We ran r2SCAN+rVV10 on K₂Cu₂Cl₇ (P1̄) and found that its volume per atom is 24 Å³/atom.